Computed values

Task: estimate the DFT (r2SCAN) result for FePd₃Al₄ (Im-3m, no. 229).
Answer: bulk modulus 162 GPa

Task: estimate the DFT (r2SCAN) result for Ti₂Mn₃Ga (P6₃/mmc, no. 194).
Answer: shear modulus 81 GPa and Young's modulus 183 GPa

Task: estimate the r2SCAN+rVV10 result for In2UO6 (Pbcn).
Answer: volume 13.2 Å³/atom

Q: What does r2SCAN+rVV10 give for CsCe(BO3)(CO3) (Cc)?
A: The density is 4.52 g/cm³.

Task: estimate the r2SCAN+U result for alluaudite Na₂MnFe₂(PO₄)₃.
Answer: lead of the best altermagnetic order over the best other -1.2 meV per magnetic atom

Task: estimate the DFT (r2SCAN) result for MnTcO₃ (R3c, no. 161).
Answer: magnetic moment 0.00 μB/atom

Task: estimate the HSE06 with spin-orbit coupling result for BaHfSeS2 (P212121).
Answer: excess of the least direct gap over the band gap by HSE06 with spin-orbit coupling 0.04 eV and narrowing of HSE06's band gap by spin-orbit coupling 0.18 eV

Q: What does DFT (r2SCAN) give for Na₄MoSe₅ (I4, no. 79)?
A: The formation energy is -0.90 eV/atom.

Q: What does r2SCAN+DMFT at 600 K give for hollandite-type KCr₄O₈ (double counting: following, bands: r2scan, kelvin: 600)?
A: The magnetic ions' share of the states at the poorer edge of the gap by DMFT, taken as 0 if there is no gap or a wide band sets it is 0.00 %.

Task: estimate the hybrid DFT (HSE06) result for NiAs-type vanadium monotelluride.
Answer: formation energy -1.04 eV/atom

Q: What does hybrid DFT (HSE06) give for ScSiSe (P-3m1, no. 164)?
A: The calculated band gap is 0.00 eV.

Q: What does DFT (r2SCAN) give for V2AgAl (P4/nmm)?
A: The density is 6.52 g/cm³, the cohesive energy is 4.15 eV/atom and the states at Fermi level is 0.12 per eV per atom.

Task: estimate the DFT (r2SCAN) result for TaNbSi₂N₆ (Pm, no. 6).
Answer: formation energy -1.14 eV/atom

Task: estimate the DFT (r2SCAN) result for Pd₂C (Amm2, no. 38).
Answer: formation energy 0.60 eV/atom

Q: What does r2SCAN+U give for Fe₃GaRh₂O₉ (R-3c, no. 167)?
A: The shear modulus is 83 GPa and the Young's modulus is 220 GPa.

Q: What does r2SCAN+rVV10 give for P₂S₇ (P-1, no. 2)?
A: The magnetic moment is 0.00 μB/atom.